Relaxed structures from a DFT study of C substituting for Si at the coincidence interface of Si-terminated CoSi2(111) with bcc Ta(110)

They can include metastable forms and reference structures, such as a clean host or a free molecule. Learned potentials proposed many of the starting structures, and made any amorphous part.

A slab (CCo40Si79Ta64), relaxed in r2SCAN with the first 46 atoms held:
184
Lattice="-7.5171 6.51 0 -11.2757 -6.51 0 0 0 32.52" pbc="T T F"
Ta -9.664 -2.753 13.342
Ta -4.026 0.502 13.342
Ta -9.884 -5.532 13.446
Ta -7.089 -3.872 13.446
Ta -4.246 -2.277 13.446
Ta -1.451 -0.617 13.446
Ta -12.078 1.443 13.362
Ta -6.44 4.698 13.362
Ta -12.563 -4.245 13.474
Ta -12.2 -1.425 13.501
Ta -6.924 -0.99 13.474
Ta -14.822 -0.315 13.495
Ta -9.559 0.113 13.534
Ta -6.562 1.83 13.501
Ta -9.183 2.94 13.495
Ta -3.922 3.368 13.534
Si -11.538 -5.493 15.456
Si -13.61 -2.161 15.462
Si -5.9 -2.238 15.456
Si -7.972 1.094 15.462
Si -15.421 1.192 15.481
Si -9.783 4.447 15.481
Si -9.727 -1.806 15.61
Si -11.273 0.977 15.641
Si -4.089 1.449 15.61
Si -5.635 4.232 15.641
Co -11.519 -3.186 15.871
Co -13.409 0.112 15.93
Co -5.881 0.069 15.871
Co -7.771 3.367 15.93
Co -7.893 -3.146 15.977
Co -2.255 0.109 15.977
Co -17.198 -0.037 16.06
Co -11.56 3.218 16.06
Co -9.548 0.086 16.647
Co -3.91 3.341 16.647
Si -13.279 -4.304 16.847
Si -7.641 -1.049 16.847
Si -9.732 -4.263 16.88
Si -4.094 -1.008 16.88
Si -13.495 2.228 16.899
Si -7.856 5.483 16.899
Si -11.634 -1.023 17.003
Si -15.302 -0.924 17.036
Si -5.996 2.232 17.003
Si -9.663 2.331 17.036
Ta -11.328 -6.34 6.5
Ta -8.504 -4.713 6.5
Ta -11.088 -3.485 6.502
Ta -5.69 -3.085 6.5
Ta -13.674 -2.271 6.511
Ta -8.273 -1.862 6.5
Ta -2.866 -1.458 6.5
Ta -16.259 -1.054 6.503
Ta -10.856 -0.642 6.509
Ta -5.451 -0.23 6.502
Ta -13.435 0.574 6.503
Ta -8.036 0.985 6.51
Ta -2.635 1.393 6.5
Ta -10.621 2.202 6.503
Ta -5.218 2.613 6.509
Ta -7.797 3.829 6.503
Ta -9.916 -5.527 8.751
Ta -12.503 -4.304 8.758
Ta -7.096 -3.9 8.752
Ta -15.084 -3.084 8.772
Ta -9.684 -2.675 8.755
Ta -4.278 -2.272 8.751
Ta -12.268 -1.459 8.771
Ta -6.865 -1.049 8.758
Ta -1.458 -0.645 8.752
Ta -14.851 -0.242 8.763
Ta -9.447 0.171 8.772
Ta -4.046 0.581 8.755
Ta -12.029 1.385 8.759
Ta -6.63 1.796 8.771
Ta -9.213 3.013 8.763
Ta -6.391 4.64 8.759
Ta -11.319 -6.34 11.081
Ta -8.505 -4.711 11.08
Ta -11.114 -3.496 11.081
Ta -5.681 -3.085 11.081
Ta -13.685 -2.274 11.136
Ta -8.262 -1.864 11.09
Ta -2.867 -1.456 11.08
Ta -16.25 -1.046 11.1
Ta -10.862 -0.646 11.105
Ta -5.477 -0.241 11.08
Ta -13.452 0.56 11.088
Ta -8.047 0.981 11.135
Ta -2.624 1.391 11.09
Ta -10.612 2.209 11.1
Ta -5.225 2.608 11.105
Ta -7.814 3.815 11.087
Si -11.63 -3.126 18.395
Si -7.905 -3.132 18.381
Si -17.286 0.112 18.43
Si -13.529 0.143 18.446
Si -5.999 0.123 18.392
Si -2.267 0.121 18.378
Si -11.652 3.361 18.427
Si -7.89 3.393 18.438
Si -9.887 0.171 18.777
Si -4.24 3.439 18.774
Co -13.558 -4.174 19.083
Co -9.788 -4.213 19.148
Co -4.155 -0.969 19.136
Co -7.927 -0.926 19.089
Co -13.561 2.318 19.175
Co -7.921 5.566 19.165
Co -11.731 -0.989 19.271
Co -15.417 -0.89 19.304
Co -6.085 2.268 19.253
Co -9.779 2.357 19.295
Si -11.678 -5.284 19.941
Si -4.141 1.182 19.949
Si -9.79 -2.067 19.989
Si -6.049 -2.023 19.965
Si -11.72 1.247 20.037
Si -15.433 1.271 20.006
Si -9.795 4.518 19.986
Si -6.076 4.5 20.032
Si -13.566 -2.044 20.075
Si -7.921 1.211 20.052
Si -13.536 -4.215 21.459
Si -9.789 -4.195 21.497
Si -4.157 -0.958 21.465
Si -7.931 -0.941 21.477
Si -13.57 2.341 21.528
Si -6.05 2.287 21.543
Si -7.922 5.557 21.502
Si -11.724 -0.974 21.583
Si -15.452 -0.94 21.595
Si -9.822 2.291 21.588
Co -11.667 -5.281 22.238
Co -4.125 1.205 22.215
Co -9.795 -2.028 22.276
Co -6.053 -1.974 22.276
Co -15.437 1.245 22.303
Co -11.714 1.211 22.317
Co -7.929 1.203 22.332
Co -9.815 4.473 22.277
Co -6.059 4.455 22.323
Co -13.608 -2.085 22.365
Si -2.23 0.116 23.012
Si -11.67 -3.124 23.072
Si -7.918 -3.095 23.07
Si -17.321 0.147 23.057
Si -13.583 0.122 23.093
Si -9.829 0.128 23.093
Si -6.024 0.184 23.071
Si -4.208 3.342 23.097
Si -11.712 3.4 23.059
Si -7.961 3.393 23.06
Si -3.998 1.124 24.418
Si -11.654 -5.293 24.568
Si -9.811 -2.02 24.593
Si -6.042 -1.89 24.597
Si -11.734 1.203 24.625
Si -15.448 1.265 24.609
Si -7.933 1.254 24.599
Si -6.094 4.446 24.601
Si -9.833 4.465 24.588
Si -13.665 -2.139 24.653
Co -7.88 -3.025 25.349
Co -17.298 0.114 25.342
Co -2.249 0.119 25.329
Co -11.756 3.413 25.342
Co -11.704 -3.121 25.354
Co -13.643 0.039 25.378
Co -9.796 0.159 25.381
Co -5.913 0.593 25.409
Co -4.514 3.033 25.437
Co -7.93 3.373 25.371
C -6.337 2.468 25.59
Si -13.555 -4.226 26.014
Si -9.783 -4.183 25.996
Si -15.5 -1.121 26.027
Si -11.684 -0.944 26
Si -4.17 -0.944 25.991
Si -7.843 -0.842 26.029
Si -13.585 2.247 25.999
Si -9.876 2.342 26.009
Si -7.926 5.558 26.027

A slab (CCo40Si79Ta64), relaxed in r2SCAN with the first 46 atoms held:
184
Lattice="-7.5171 6.51 0 -11.2757 -6.51 0 0 0 32.52" pbc="T T F"
Ta -9.664 -2.753 13.342
Ta -4.026 0.502 13.342
Ta -9.884 -5.532 13.446
Ta -7.089 -3.872 13.446
Ta -4.246 -2.277 13.446
Ta -1.451 -0.617 13.446
Ta -12.078 1.443 13.362
Ta -6.44 4.698 13.362
Ta -12.563 -4.245 13.474
Ta -12.2 -1.425 13.501
Ta -6.924 -0.99 13.474
Ta -14.822 -0.315 13.495
Ta -9.559 0.113 13.534
Ta -6.562 1.83 13.501
Ta -9.183 2.94 13.495
Ta -3.922 3.368 13.534
Si -11.538 -5.493 15.456
Si -13.61 -2.161 15.462
Si -5.9 -2.238 15.456
Si -7.972 1.094 15.462
Si -15.421 1.192 15.481
Si -9.783 4.447 15.481
Si -9.727 -1.806 15.61
Si -11.273 0.977 15.641
Si -4.089 1.449 15.61
Si -5.635 4.232 15.641
Co -11.519 -3.186 15.871
Co -13.409 0.112 15.93
Co -5.881 0.069 15.871
Co -7.771 3.367 15.93
Co -7.893 -3.146 15.977
Co -2.255 0.109 15.977
Co -17.198 -0.037 16.06
Co -11.56 3.218 16.06
Co -9.548 0.086 16.647
Co -3.91 3.341 16.647
Si -13.279 -4.304 16.847
Si -7.641 -1.049 16.847
Si -9.732 -4.263 16.88
Si -4.094 -1.008 16.88
Si -13.495 2.228 16.899
Si -7.856 5.483 16.899
Si -11.634 -1.023 17.003
Si -15.302 -0.924 17.036
Si -5.996 2.232 17.003
Si -9.663 2.331 17.036
Ta -11.328 -6.34 6.5
Ta -8.504 -4.713 6.5
Ta -11.089 -3.485 6.502
Ta -5.69 -3.085 6.5
Ta -13.674 -2.271 6.51
Ta -8.273 -1.863 6.5
Ta -2.866 -1.458 6.5
Ta -16.259 -1.054 6.503
Ta -10.856 -0.642 6.509
Ta -5.451 -0.23 6.502
Ta -13.435 0.574 6.503
Ta -8.036 0.984 6.51
Ta -2.635 1.393 6.5
Ta -10.621 2.201 6.503
Ta -5.218 2.613 6.509
Ta -7.797 3.829 6.503
Ta -9.916 -5.527 8.751
Ta -12.503 -4.304 8.758
Ta -7.096 -3.9 8.752
Ta -15.084 -3.084 8.772
Ta -9.684 -2.675 8.755
Ta -4.278 -2.272 8.751
Ta -12.267 -1.459 8.771
Ta -6.865 -1.049 8.758
Ta -1.458 -0.645 8.752
Ta -14.851 -0.242 8.763
Ta -9.447 0.17 8.772
Ta -4.046 0.58 8.755
Ta -12.029 1.385 8.759
Ta -6.63 1.796 8.771
Ta -9.213 3.013 8.763
Ta -6.391 4.64 8.759
Ta -11.318 -6.34 11.081
Ta -8.505 -4.711 11.08
Ta -11.114 -3.496 11.081
Ta -5.68 -3.085 11.081
Ta -13.685 -2.274 11.135
Ta -8.262 -1.864 11.09
Ta -2.867 -1.456 11.08
Ta -16.25 -1.046 11.1
Ta -10.862 -0.647 11.105
Ta -5.476 -0.241 11.08
Ta -13.452 0.56 11.087
Ta -8.047 0.981 11.135
Ta -2.624 1.391 11.089
Ta -10.612 2.209 11.1
Ta -5.224 2.608 11.105
Ta -7.814 3.815 11.088
Si -11.637 -3.124 18.401
Si -7.908 -3.131 18.377
Si -17.288 0.113 18.43
Si -13.527 0.139 18.438
Si -5.993 0.129 18.392
Si -2.263 0.121 18.38
Si -11.643 3.363 18.428
Si -7.886 3.394 18.444
Si -9.884 0.189 18.776
Si -4.239 3.43 18.776
Co -13.561 -4.182 19.093
Co -9.792 -4.209 19.143
Co -4.149 -0.96 19.142
Co -7.932 -0.916 19.078
Co -13.56 2.308 19.157
Co -7.918 5.567 19.17
Co -11.724 -0.976 19.264
Co -15.416 -0.895 19.296
Co -6.082 2.265 19.264
Co -9.772 2.365 19.308
Si -11.681 -5.282 19.949
Si -6.05 -2.027 19.911
Si -9.794 -2.062 19.978
Si -13.558 -2.043 20.049
Si -4.142 1.184 19.989
Si -15.438 1.266 19.985
Si -11.714 1.256 20.044
Si -9.791 4.526 20.005
Si -6.073 4.499 20.033
Si -7.917 1.215 20.07
Si -13.546 -4.201 21.485
Si -9.805 -4.193 21.481
Si -7.931 -0.952 21.455
Si -4.16 -0.961 21.475
Si -13.579 2.301 21.491
Si -7.915 5.565 21.516
Si -15.446 -0.954 21.592
Si -11.702 -0.922 21.574
Si -9.773 2.309 21.6
Si -6.035 2.288 21.565
Co -11.673 -5.274 22.246
Co -6.072 -2.041 22.188
Co -13.568 -2.047 22.319
Co -9.805 -2.008 22.265
Co -15.449 1.229 22.277
Co -4.135 1.203 22.286
Co -11.692 1.271 22.337
Co -9.795 4.494 22.31
Co -6.053 4.457 22.316
Co -7.891 1.176 22.359
Si -7.976 -3.131 23.013
Si -11.674 -3.109 23.069
Si -17.327 0.133 23.062
Si -13.57 0.138 23.075
Si -9.813 0.15 23.09
Si -5.997 0.102 23.062
Si -2.245 0.156 23.05
Si -7.919 3.371 23.081
Si -4.162 3.378 23.09
Si -11.699 3.454 23.068
Si -6.212 -2.114 24.398
Si -11.657 -5.287 24.57
Si -13.564 -2.031 24.617
Si -9.811 -1.97 24.584
Si -7.798 1.127 24.648
Si -15.443 1.22 24.592
Si -4.115 1.184 24.582
Si -11.698 1.35 24.63
Si -6.041 4.434 24.619
Si -9.758 4.494 24.592
Co -7.956 -3.108 25.331
Co -17.304 0.112 25.345
Co -11.656 -3.105 25.356
Co -5.738 -0.193 25.392
Co -2.286 0.106 25.358
Co -13.534 0.172 25.355
Co -9.812 0.265 25.377
Co -7.917 3.296 25.363
Co -4.163 3.34 25.374
Co -11.809 3.886 25.409
C -3.909 -0.74 25.572
Si -13.508 -4.209 26.018
Si -9.812 -4.222 26.006
Si -15.409 -0.969 26.005
Si -11.665 -0.934 25.985
Si -7.98 -0.935 26.022
Si -6.001 2.184 26.026
Si -13.572 2.326 25.989
Si -9.954 2.454 26.029
Si -7.896 5.541 26.008

A slab (CCo40Si79Ta64), relaxed in r2SCAN with the first 46 atoms held:
184
Lattice="-7.5171 6.51 0 -11.2757 -6.51 0 0 0 32.52" pbc="T T F"
Ta -9.664 -2.753 13.342
Ta -4.026 0.502 13.342
Ta -9.884 -5.532 13.446
Ta -7.089 -3.872 13.446
Ta -4.246 -2.277 13.446
Ta -1.451 -0.617 13.446
Ta -12.078 1.443 13.362
Ta -6.44 4.698 13.362
Ta -12.563 -4.245 13.474
Ta -12.2 -1.425 13.501
Ta -6.924 -0.99 13.474
Ta -14.822 -0.315 13.495
Ta -9.559 0.113 13.534
Ta -6.562 1.83 13.501
Ta -9.183 2.94 13.495
Ta -3.922 3.368 13.534
Si -11.538 -5.493 15.456
Si -13.61 -2.161 15.462
Si -5.9 -2.238 15.456
Si -7.972 1.094 15.462
Si -15.421 1.192 15.481
Si -9.783 4.447 15.481
Si -9.727 -1.806 15.61
Si -11.273 0.977 15.641
Si -4.089 1.449 15.61
Si -5.635 4.232 15.641
Co -11.519 -3.186 15.871
Co -13.409 0.112 15.93
Co -5.881 0.069 15.871
Co -7.771 3.367 15.93
Co -7.893 -3.146 15.977
Co -2.255 0.109 15.977
Co -17.198 -0.037 16.06
Co -11.56 3.218 16.06
Co -9.548 0.086 16.647
Co -3.91 3.341 16.647
Si -13.279 -4.304 16.847
Si -7.641 -1.049 16.847
Si -9.732 -4.263 16.88
Si -4.094 -1.008 16.88
Si -13.495 2.228 16.899
Si -7.856 5.483 16.899
Si -11.634 -1.023 17.003
Si -15.302 -0.924 17.036
Si -5.996 2.232 17.003
Si -9.663 2.331 17.036
Ta -11.328 -6.341 6.5
Ta -8.504 -4.713 6.5
Ta -11.089 -3.485 6.502
Ta -5.69 -3.085 6.5
Ta -13.674 -2.271 6.51
Ta -8.273 -1.863 6.499
Ta -2.866 -1.459 6.5
Ta -16.259 -1.054 6.503
Ta -10.855 -0.642 6.509
Ta -5.45 -0.23 6.502
Ta -13.435 0.573 6.503
Ta -8.036 0.984 6.51
Ta -2.635 1.392 6.5
Ta -10.621 2.201 6.503
Ta -5.218 2.613 6.509
Ta -7.797 3.828 6.503
Ta -9.916 -5.528 8.751
Ta -12.503 -4.304 8.758
Ta -7.096 -3.9 8.752
Ta -15.084 -3.084 8.772
Ta -9.684 -2.675 8.755
Ta -4.278 -2.272 8.751
Ta -12.268 -1.459 8.77
Ta -6.865 -1.049 8.758
Ta -1.458 -0.645 8.753
Ta -14.851 -0.242 8.763
Ta -9.447 0.17 8.772
Ta -4.046 0.58 8.755
Ta -12.029 1.385 8.759
Ta -6.63 1.796 8.77
Ta -9.213 3.013 8.763
Ta -6.391 4.64 8.759
Ta -11.318 -6.34 11.081
Ta -8.505 -4.711 11.079
Ta -11.115 -3.497 11.081
Ta -5.681 -3.086 11.081
Ta -13.685 -2.274 11.136
Ta -8.262 -1.865 11.089
Ta -2.867 -1.456 11.08
Ta -16.25 -1.046 11.1
Ta -10.862 -0.647 11.105
Ta -5.476 -0.242 11.08
Ta -13.451 0.559 11.088
Ta -8.047 0.98 11.134
Ta -2.624 1.391 11.09
Ta -10.612 2.208 11.1
Ta -5.224 2.608 11.105
Ta -7.814 3.815 11.088
Si -11.634 -3.123 18.399
Si -7.923 -3.133 18.383
Si -17.282 0.109 18.422
Si -13.52 0.147 18.436
Si -5.994 0.126 18.381
Si -2.259 0.116 18.365
Si -11.651 3.375 18.417
Si -7.87 3.394 18.446
Si -9.87 0.233 18.776
Si -4.213 3.43 18.775
Co -13.544 -4.196 19.122
Co -4.157 -0.959 19.139
Co -7.933 -0.91 19.076
Co -9.803 -4.222 19.171
Co -11.706 -0.969 19.249
Co -13.562 2.319 19.158
Co -7.91 5.568 19.175
Co -15.406 -0.891 19.286
Co -6.05 2.255 19.284
Co -9.776 2.418 19.327
Si -6.078 -2.03 19.925
Si -11.664 -5.291 19.97
Si -9.785 -2.054 19.977
Si -13.538 -2.025 20.03
Si -7.923 1.23 20.04
Si -4.133 1.178 20.005
Si -15.428 1.269 19.992
Si -11.714 1.263 20.017
Si -6.051 4.497 20.01
Si -9.791 4.555 20.048
Si -4.257 -0.985 21.396
Si -13.532 -4.184 21.456
Si -9.832 -4.217 21.516
Si -7.944 -0.915 21.477
Si -13.578 2.323 21.506
Si -7.862 5.553 21.469
Si -15.424 -0.936 21.574
Si -11.683 -0.917 21.557
Si -5.97 2.254 21.587
Si -9.798 2.444 21.612
Co -6.073 -2.004 22.226
Co -11.796 -5.363 22.341
Co -13.554 -2.051 22.303
Co -9.797 -2.033 22.261
Co -15.451 1.24 22.284
Co -11.668 1.277 22.292
Co -7.926 1.271 22.309
Co -6.024 4.44 22.289
C -2.197 0.275 22.436
Co -3.944 1.067 22.366
Co -9.836 4.852 22.396
Si -11.661 -3.097 23.062
Si -7.928 -3.101 23.068
Si -17.304 0.133 23.05
Si -9.801 0.149 23.07
Si -13.55 0.156 23.058
Si -6.06 0.152 23.057
Si -11.699 3.442 23.053
Si -7.937 3.442 23.07
Si -4.143 3.378 23.071
Co -2.259 0.195 24.3
Si -6.064 -2.015 24.546
Si -11.575 -5.206 24.627
Si -13.551 -1.998 24.592
Si -9.789 -2.009 24.569
Si -15.427 1.239 24.587
Si -11.68 1.243 24.592
Si -7.931 1.237 24.604
Si -4.232 1.277 24.643
Si -9.818 4.447 24.64
Si -6.022 4.488 24.593
Co -17.314 0.172 25.349
Co -13.553 0.154 25.35
Co -6.038 0.172 25.346
Co -11.675 3.421 25.343
Co -11.653 -3.107 25.363
Co -7.897 -3.092 25.363
Co -9.804 0.143 25.366
Co -7.966 3.427 25.358
Co -4.172 3.388 25.369
Si -13.542 -4.194 25.828
Si -4.184 -0.93 25.846
Si -7.925 5.604 25.815
Si -9.744 -4.159 26.029
Si -15.427 -0.924 26.012
Si -11.675 -0.924 26.02
Si -7.928 -0.93 26.03
Si -13.554 2.313 26.02
Si -9.818 2.28 26.014
Si -6.094 2.344 26.009

A slab (CCo40Si79Ta64), relaxed in r2SCAN with the first 46 atoms held:
184
Lattice="-7.5171 6.51 0 -11.2757 -6.51 0 0 0 32.52" pbc="T T F"
Ta -9.664 -2.753 13.342
Ta -4.026 0.502 13.342
Ta -9.884 -5.532 13.446
Ta -7.089 -3.872 13.446
Ta -4.246 -2.277 13.446
Ta -1.451 -0.617 13.446
Ta -12.078 1.443 13.362
Ta -6.44 4.698 13.362
Ta -12.563 -4.245 13.474
Ta -12.2 -1.425 13.501
Ta -6.924 -0.99 13.474
Ta -14.822 -0.315 13.495
Ta -9.559 0.113 13.534
Ta -6.562 1.83 13.501
Ta -9.183 2.94 13.495
Ta -3.922 3.368 13.534
Si -11.538 -5.493 15.456
Si -13.61 -2.161 15.462
Si -5.9 -2.238 15.456
Si -7.972 1.094 15.462
Si -15.421 1.192 15.481
Si -9.783 4.447 15.481
Si -9.727 -1.806 15.61
Si -11.273 0.977 15.641
Si -4.089 1.449 15.61
Si -5.635 4.232 15.641
Co -11.519 -3.186 15.871
Co -13.409 0.112 15.93
Co -5.881 0.069 15.871
Co -7.771 3.367 15.93
Co -7.893 -3.146 15.977
Co -2.255 0.109 15.977
Co -17.198 -0.037 16.06
Co -11.56 3.218 16.06
Co -9.548 0.086 16.647
Co -3.91 3.341 16.647
Si -13.279 -4.304 16.847
Si -7.641 -1.049 16.847
Si -9.732 -4.263 16.88
Si -4.094 -1.008 16.88
Si -13.495 2.228 16.899
Si -7.856 5.483 16.899
Si -11.634 -1.023 17.003
Si -15.302 -0.924 17.036
Si -5.996 2.232 17.003
Si -9.663 2.331 17.036
Ta -11.328 -6.34 6.501
Ta -8.504 -4.713 6.501
Ta -11.088 -3.485 6.503
Ta -5.691 -3.085 6.5
Ta -13.674 -2.27 6.511
Ta -8.273 -1.862 6.5
Ta -2.866 -1.458 6.501
Ta -16.259 -1.053 6.504
Ta -10.856 -0.642 6.51
Ta -5.451 -0.23 6.503
Ta -13.435 0.574 6.503
Ta -8.037 0.985 6.511
Ta -2.635 1.393 6.5
Ta -10.621 2.201 6.504
Ta -5.218 2.613 6.51
Ta -7.797 3.829 6.503
Ta -9.916 -5.527 8.752
Ta -12.503 -4.304 8.758
Ta -7.096 -3.9 8.753
Ta -15.084 -3.084 8.773
Ta -9.684 -2.674 8.756
Ta -4.278 -2.272 8.752
Ta -12.268 -1.458 8.771
Ta -6.865 -1.049 8.758
Ta -1.458 -0.645 8.753
Ta -14.851 -0.241 8.763
Ta -9.447 0.171 8.773
Ta -4.046 0.581 8.755
Ta -12.029 1.385 8.759
Ta -6.63 1.797 8.771
Ta -9.213 3.013 8.763
Ta -6.391 4.641 8.759
Ta -11.319 -6.339 11.082
Ta -8.505 -4.71 11.081
Ta -11.114 -3.496 11.081
Ta -5.681 -3.085 11.082
Ta -13.685 -2.274 11.137
Ta -8.262 -1.864 11.09
Ta -2.867 -1.456 11.08
Ta -16.25 -1.046 11.1
Ta -10.862 -0.646 11.106
Ta -5.476 -0.241 11.081
Ta -13.452 0.56 11.088
Ta -8.047 0.981 11.136
Ta -2.624 1.391 11.09
Ta -10.612 2.209 11.1
Ta -5.224 2.609 11.107
Ta -7.814 3.815 11.088
Si -11.637 -3.13 18.398
Si -7.907 -3.133 18.383
Si -17.289 0.112 18.423
Si -13.525 0.144 18.44
Si -5.995 0.125 18.391
Si -2.267 0.123 18.373
Si -11.647 3.374 18.435
Si -7.884 3.389 18.442
Si -9.876 0.177 18.777
Si -4.248 3.437 18.774
Co -13.575 -4.18 19.092
Co -9.796 -4.219 19.146
Co -7.924 -0.925 19.092
Co -4.151 -0.942 19.164
Co -13.559 2.316 19.167
Co -7.924 5.569 19.16
Co -11.719 -0.987 19.258
Co -15.417 -0.891 19.287
Co -6.077 2.263 19.267
Co -9.773 2.358 19.299
Si -11.686 -5.284 19.945
Si -9.785 -2.072 19.983
Si -13.556 -2.035 20.039
Si -6.046 -2.031 19.954
Si -11.714 1.249 20.025
Si -4.152 1.196 20.019
Si -15.433 1.274 19.997
Si -9.791 4.516 19.994
Si -6.083 4.511 20.02
Si -7.918 1.209 20.066
Si -13.555 -4.2 21.451
Si -9.811 -4.207 21.494
Si -7.916 -0.956 21.478
Si -4.157 -0.952 21.479
Si -13.56 2.306 21.519
Si -6.059 2.298 21.547
Si -7.938 5.56 21.498
Si -11.684 -0.975 21.562
Si -15.446 -0.906 21.556
Si -9.788 2.287 21.599
Co -11.715 -5.276 22.249
Co -13.572 -2.046 22.311
Co -9.782 -2.042 22.269
Co -6.031 -2.015 22.255
Co -15.451 1.241 22.297
Co -11.683 1.193 22.304
Co -9.814 4.472 22.288
Co -6.066 4.49 22.296
Co -7.889 1.201 22.354
Co -4.136 1.248 22.394
Si -4.189 3.472 22.931
Si -2.272 0.096 23.009
Si -17.354 0.156 23.042
Si -11.672 -3.11 23.077
Si -7.91 -3.107 23.066
Si -13.572 0.132 23.067
Si -9.792 0.116 23.095
Si -6.014 0.106 23.06
Si -11.697 3.358 23.065
Si -7.94 3.398 23.098
C -4.269 0.718 24.198
Si -11.757 -5.306 24.556
Si -13.67 -2.177 24.611
Si -9.792 -2.066 24.574
Si -6.019 -2.033 24.578
Si -11.691 1.121 24.607
Si -15.484 1.214 24.587
Si -7.862 1.219 24.634
Si -5.987 4.353 24.604
Si -9.885 4.476 24.589
Co -4.198 2.429 24.914
Co -2.703 0.267 25.247
Co -7.895 -3.105 25.347
Co -17.427 0.055 25.326
Co -5.72 0.266 25.323
Co -11.697 -3.142 25.378
Co -13.609 0.002 25.351
Co -9.722 0.097 25.379
Co -11.712 3.275 25.36
Co -7.975 3.455 25.407
Si -9.798 -4.241 25.985
Si -11.629 -0.96 25.996
Si -7.765 -0.906 26.016
Si -15.517 -0.826 26.027
Si -13.586 2.202 25.983
Si -9.812 2.261 25.996
Si -8.177 5.664 25.955
Si -13.48 -4.215 26.054
Si -6.182 2.351 26.084
Si -4.201 -1.221 26.168
